The initial uptake of MoCl5 after the inhibitor aniline (100 Pa; a full layer wherever it stays) on bare C54-TiSi2(001) versus amorphous SiO2 with 4.1 OH per nm² (precursor at 10 Pa) was studied in transition-state theory on optB88-vdW//r2SCAN+rVV10 (no better than guessing on published processes) (remark: r2SCAN+rVV10 missed its lab check on sticking probabilities; first steps on ideal surfaces, not a film's selectivity; one patch of a glass that a learned potential made; the limits are for a further step that takes 1 s or no time; the slab has a lower form; this approach missed its lab check on selectivity; uptake on SiO2 may be too low; uptake on TiSi2(001) is rough), where its lower bound of log10 of the TiSi₂(001)-to-SiO₂ uptake-rate ratio at 250 °C equals -21.5, its lower bound of log10 of the TiSi₂(001)-to-SiO₂ uptake-rate ratio at 400 °C equals -18.3, its lower bound of log10 of the TiSi₂(001)-to-SiO₂ uptake-rate ratio at 550 °C equals -17.4, its upper end of the estimated range of log10 of the TiSi₂(001)-to-SiO₂ uptake rate ratio at 250 °C equals -16.6, its upper end of the estimated range of log10 of the TiSi₂(001)-to-SiO₂ uptake rate ratio at 400 °C equals -13.5 and its upper end of the estimated range of log10 of the TiSi₂(001)-to-SiO₂ uptake rate ratio at 550 °C equals -11.1.